Crystal & Symmetry & Case & Method & Remark & Result \\
\hline
Ba$_3$CuIn & #12 & neutral Ba vacancy (4-fold site), 30-atom cell & HISS & doubtful: a reported test of magnetic order or of stability may not show what is said of it & DOS near E$_F$ (about ±0.4 eV) 0.758 states/eV per atom \\
(010)-oriented Sc$_5$ZrP$_6$ surface & #12 & 11.1 Å film & GGA-PBEsol & - & DOS near E$_F$ (about ±0.2 eV) 0.253 states/eV per atom \\
(100)-oriented NpFe$_2$Ge$_2$ surface & #139 & 4.0 Å film & TASK & doubtful & DOS near E$_F$ (about ±0.2 eV) 0.595 states/eV per atom; spin polarization near E$_F$ 41.03 %; largest atomic spin magnetic moment 3.436 Bohr magnetons \\
ordered Zr$_{0.6}$Ti$_{0.4}$N & #139 & - & GGA-PBEsol & - & formation energy per atom -1.86 eV/atom \\